First-principles data

## orthorhombic K₂PdS₂ (Pbam), (100) face, 6.8 Å thick layer
HSE results
mean distance to the nearest neighbour: 2.672 Å
distance between the film's outermost nuclei: 4.304 Å
shortest distance between two atoms: 2.368 Å